Formula  System  Functional  Remark  Log10 of the defect's diffusivity in cm²/s (charge +2, at 100 °C)  Log10 of the defect's diffusivity in cm²/s (charge +2, at 200 °C)  Log10 of the defect's diffusivity in cm²/s (charge +2, at 300 °C)  Log10 of the defect's diffusivity in cm²/s (charge +2, at 400 °C)
an O vacancy in amorphous In-Ga-Zn oxide (In:Ga:Zn = 1:3:6)  154-atom sample no. 6  HSE06 (relaxed in HSE06) + transition-state theory with r²SCAN prefactors  a learned potential made the glass; not checked against measurements; corrected for the glass's own relaxation  -21.0  -17.3  -14.9  -13.2